Computed values

Crystal; Space group; Theory; Bulk modulus B [GPa]
Co₉Cu₅ intermetallic; Amm2; MEAM (force field); 171
wolframite-type GaNbO₄; -; PBEsol; 204
ScNi₃B₂ (scandium nickel boride); P6/mmm; vdW-DF2; 183
Pt₂Cu₂Ga intermetallic; R-3m; r2SCAN; 184
ZrTaTi₆ intermetallic; Amm2; PBEsol; 122
CaPbTi₂O₆ (calcium lead titanium oxide); P4mm; PBEsol; 97
BaBi₂O₆ (barium bismuth oxide); P-31m; MACE-MPA-0 (machine-learned potential); 61
Na₂HfF₆ (sodium hafnium fluoride); P-31m; PBEsol; 45
IrO₂ (iridium oxide); Pa-3; r2SCAN; 327
TaV₃Pd₄ intermetallic; P-1; PET-OMAD-S (machine-learned potential); 204
Au₂CdSiS₄; Pmn2₁; PET-OMat-S (machine-learned potential); 10
HfNb₂N (hafnium niobium nitride); P4/nmm; PBEsol; 210